According to r2SCAN, NaHfOBr3 (Cmmm) has a formation energy of -2.10 eV per atom.
According to r²SCAN+rVV10, VCuCs2Te4 (C2/c) (no spin) has a formation energy of -0.77 eV per atom.